HSE06 hybrid DFT predicts that AgFeZr2F11 (space group C2/m) has a maximum absolute local magnetic moment on Fe (atomic-sphere integration) of 3.49 μ_B. HSE06 hybrid DFT predicts that SnPbMg2Li4 (space group P-4m2) has a calculated E_gap of 0.0 eV. r2SCAN meta-GGA predicts that AuPt9V2 (space group P4/mmm) has a V 3d electron count per atom (filled states) of 3.7, a normalized first moment of the occupied V 3d projected density of states about E_F of -2.37 eV, a Pt 5d electron count per atom (filled states) of 8.9, a normalized first moment of the occupied Pt 5d projected density of states about E_F of -3.65 eV, an Au 5d electron count per atom (filled states) of 9.7 and a normalized first moment of the occupied Au 5d projected density of states about E_F of -4.43 eV. r2SCAN+rVV10 predicts that Sc2TmCs3Te6 (space group C2/m) has an energy offset between the first and second valence bands of 0.00 eV.